Calculations on triclinic intermetallic RuCoNi3Ag3 (space group P1) with HSE (remark: doubtful: it includes the strain energy of another functional's geometry) yield an energy of mixing from RuCo4Ag3 and RuNi4Ag3 in the Cm structure of -3.570 meV/atom.